DFT results

OH-terminated α-cristobalite SiO₂(101) with 4.9 single Si-OH groups per nm², band of the Si-O stretch of OH bonded to Hf and Si (one mode per cell) at the reacting site before the step O-HfCl3* + Me2NNH2 → O-HfCl2(NHNMe2)* + HCl (earlier: HfCl4 binds at O-H and loses Cl as HCl), 1.6 nm² cell / r2SCAN+rVV10 / mean length of the stretching bonds 1.675 Å / Cartesian force constant between the bond's two atoms (along the bond) 18.7 eV/Å²